Computed values

[DFT-PBEsol] Ti₄Zr₃As₄ [#71], Ge_{As} (8-fold site), Ge doping level: 12.5%: electronic density of states near the Fermi level (within about 0.4 eV) = 0.710 states/eV per atom
[DFT-r2SCAN] Ru₂ScGe₂ [#139]: electronic density of states near the Fermi level (within about 0.4 eV) = 0.516 states/eV per atom
[r2SCAN+D3(BJ)] Mo₃WS₂Te₆ [#6], Nb_{Mo} (site 3 of 3), 1-in-6 replacement: electronic density of states near the Fermi level (within about 0.4 eV) = 0.285 states/eV per atom
[DFT-r2SCAN] ScHf5N6 [C2/m], neutral Hf vacancy (site 1 of 3), 36-atom cell: electronic density of states near the Fermi level (within about 0.4 eV) = 0.196 states/eV per atom
[r2SCAN+rVV10] Mo2RuNi [P4/mmm], Mn substituting for Ni, 1 in 8: electronic density of states near the Fermi level (within about 0.4 eV) = 0.678 states/eV per atom, degree of spin polarisation around EF = -7.33 %, M_tot per cell = 3.279 Bohr magnetons, maximum local spin moment = 3.225 Bohr magnetons
[rev-vdW-DF2] VMo₃S₆Se₂ [#6], neutral Se_{S} (site 2 of 6), 24-atom host supercell: electronic density of states near the Fermi level (within about 0.4 eV) = 0.341 states/eV per atom
[DFT-PBEsol] ordered Hf₀.₅Ti₀.₅C [#160], B_{C} (site 7 of 8), B doping level: 12.5%: electronic density of states near the Fermi level (within about 0.4 eV) = 0.173 states/eV per atom
[DFT-r2SCAN] Mo₃Ta₄ [#166], Ti_{Ta} (site 1 of 2), 1-in-16 replacement: electronic density of states near the Fermi level (within about 0.4 eV) = 0.804 states/eV per atom
[DFT-PBEsol] CoSnO3 [R-3]: electronic density of states near the Fermi level (within about 0.4 eV) = 0.593 states/eV per atom, degree of spin polarisation around EF = -98.28 %, maximum local spin moment = 2.537 Bohr magnetons
[DFT-PBEsol] Fe6Co4PtNi [Amm2]: electronic density of states near the Fermi level (within about 0.4 eV) = 0.965 states/eV per atom, degree of spin polarisation around EF = -56.80 %, maximum local spin moment = 2.733 Bohr magnetons
[rev-vdW-DF2] Ga₃CaBa₃ [#194], neutral V_{Ca}, 42-atom host supercell: electronic density of states near the Fermi level (within about 0.4 eV) = 0.660 states/eV per atom
[HISS] NbTiCN [#109], Mo_{Nb}, 1-in-8 replacement: electronic density of states near the Fermi level (within about 0.4 eV) = 0.258 states/eV per atom